## a 4-atom Mn cluster on graphene, lowest form found, unreacted with the surface
rev-vdW-DF2 results
remark: the same calculation in r2SCAN+rVV10 missed its lab check
−E_form per atom of the adsorbed cluster, relative to isolated adatoms (positive = stable): 1.28 eV
reaction energy for cluster(N) → cluster(N−1) + isolated adatom, all adsorbed: 1.98 eV
E_bind per atom, free-atom reference (positive = stable): 1.48 eV
reaction energy for dissociation into adsorbed fragments of 2 and 2 atoms: 2.56 eV

## 4H-SiC (space group P63mc), B on C's site, 4H polytype, quasi-cubic (k) C site, charge -1, no free-carrier scattering, 1e20 defects/cm³, averaged over directions
r2SCAN + T-matrix and Boltzmann transport results
remark: this method missed its lab check on dopants that give free carriers; the defect's scattering is probably a little low; the change in the bonds probably reaches beyond the atoms calculated
lattice thermal conductivity at 300 K with a boundary scattering length of 20 nm: 30.9 W/mK
lattice thermal conductivity at 300 K with a boundary scattering length of 100 nm: 86.9 W/mK
lattice thermal conductivity at 300 K with a boundary scattering length of 1000 nm: 213 W/mK

## gaseous IrOCl2, name: dichlorooxoiridium
ωB97M-V without VV10//ωB97X-D3(BJ) results
μ: 0.25 D

## gas-phase reaction InMe2(OiPr) + NH3 → InMe(NH2)(OiPr) + CH4
transition-state theory on PBE0-D3(BJ) results
remark: not checked against measurements; the barrier from the reactants' complex may be much higher
common logarithm of the pseudo-unimolecular rate constant in s⁻¹ at 200 °C with the co-reactant at 100 Pa: -6.8
common logarithm of the pseudo-unimolecular rate constant in s⁻¹ at 300 °C with the co-reactant at 100 Pa: -5.3
common logarithm of the pseudo-unimolecular rate constant in s⁻¹ at 400 °C with the co-reactant at 100 Pa: -4.2

## underdense amorphous InGaZnO₄ of density 5.53 g/cm³, O atom (bonded to 2 In and 1 Zn; 2.93 Å from the defect) at interstitial H (charge +1; as a hydroxyl; nearest metals Zn at 2.4 Å, In at 2.6 Å, In at 2.7 Å, Ga at 2.9 Å and In at 3.4 Å)
LAK on r2SCAN geometries results
remark: such values missed their lab check; a learned potential made the glass; includes a lasting rearrangement of the glass; the sign means little, as η is near 1
oxygen-17 quadrupolar coupling C_Q: 4.05 MHz

## solid Ti(C13H14Si)(NMe2)2 (C13H14Si has SMILES c1c[cH-]c([Si]2(c3cc[cH-]c3)CCC2)c1), molecular crystal, space group P-1, 2 formula units per primitive cell, hypothetical packing copied from the Zr analogue
r2SCAN+rVV10//rev-vdW-DF2 results
remark: the same calculation in rev-vdW-DF2 missed its lab check on differences between like compounds
static-lattice sublimation energy: 131.7 kJ/mol
heat of sublimation at 298 K (approximated as static energy − 2RT): 126.7 kJ/mol

## elementary step HCO* → CH* + O* at the Al/Ni-terminated (110) surface of NiAl
r2SCAN+rVV10//rev-vdW-DF2 results
remark: the same calculation in rev-vdW-DF2 missed its lab check
forward activation barrier from the adsorbed reactant: 0.58 eV

## vacancy-compensated N-doped tetragonal HfO₂ (P42/nmc), with N on 3.12% of anion sites and vacancies on 1.56% of O sites, clamped to the polar phase's (111) plane at 0% biaxial strain, in its own lowest orientation, Hf32O61N2 cell
r2SCAN+rVV10 results
remark: the tetragonal cell is distorted, and is tetragonal only on average
density: 10.491 g/cm³
effective phonon frequency of the polar modes: 216 cm-1